Within r²SCAN, FeB-type LaSi in Pnma is found to have a formation energy of -0.8 eV/atom. Experiment gives it a formation enthalpy of -130 kJ/mol, or -0.65 eV/atom (298 K).

triclinic Ca15Ge8O32Si in #1 was studied in r²SCAN, where its bulk modulus equals 89 GPa.

orthorhombic Y3Zn4Si4 (yttrium zinc silicide) in #71 was studied in r²SCAN, where its formation energy equals -0.6 eV/atom.

The (11-21) surface of ThNi2Ir3 in P6/mmm (no spin) was studied in r²SCAN, where its work function equals 4.5 eV.

cubic intermetallic Ni2Pd in #227 was studied in r²SCAN, where its volume equals 12 Å³/atom.

Within r²SCAN, cubic PdO2 (palladium oxide) in #205 is found to have a formation energy of -0.4 eV/atom.

Within r²SCAN, monoclinic Al3O7P in #5 is found to have a magnetic moment of 0.0 μB/atom.

Within r²SCAN, tetragonal Cd2P4SiSn in #82 is found to have a density of 4.41 g/cm³, an energy above competing phases of 4 meV/atom and a cohesive energy of 3.18 eV/atom.